| Crystal | Symmetry | Theory | Calculated max. energy gap near E_F [eV] | Calculated E_LUMO − E_HOMO [eV] |
|---|---|---|---|---|
| Cd5HgSSe5 | R3 | AM05 | 0.374 | 0.374 |